Computed values

Compound & Space group & Functional & Result \\
\hline
Ga8Fe4Sc & I4/mmm & r2SCAN & mean Bader charge on scandium atoms 1.52 e; mean Bader charge on iron atoms -0.13 e; mean Bader charge on gallium atoms -0.13 e \\
IrFrF6 & C2/m & r2SCAN & mean Bader charge on francium atoms 0.98 e; mean Bader charge on iridium atoms 2.50 e; mean Bader charge on fluorine atoms -0.58 e \\
Ti2NiS4 & Cm & r2SCAN & mean Bader charge on nickel atoms 0.43 e; mean Bader charge on titanium atoms 1.77 e; mean Bader charge on sulfur atoms -0.99 e \\
KIr4O8 & I4/m & r2SCAN & mean Bader charge on potassium atoms 0.89 e; mean Bader charge on iridium atoms 1.70 e; mean Bader charge on oxygen atoms -0.96 e \\
VTlI3 & C2/c & r²SCAN+U+rVV10 & mean Bader charge on thallium atoms 0.65 e; mean Bader charge on vanadium atoms 1.21 e; mean Bader charge on iodine atoms -0.62 e \\
AuSe2Br & Cm & r²SCAN+rVV10 & mean Bader charge on gold atoms 0.19 e; mean Bader charge on selenium atoms 0.12 e; mean Bader charge on bromine atoms -0.44 e \\
ordered Hf0.2Zr0.8Fe & P4/mmm & r2SCAN & mean Bader charge on hafnium atoms 1.24 e; mean Bader charge on zirconium atoms 1.23 e; mean Bader charge on iron atoms -1.24 e \\
IrCoTaMg & F-43m & r2SCAN & mean Bader charge on magnesium atoms 1.61 e; mean Bader charge on tantalum atoms 1.28 e; mean Bader charge on cobalt atoms -0.56 e; mean Bader charge on iridium atoms -2.32 e \\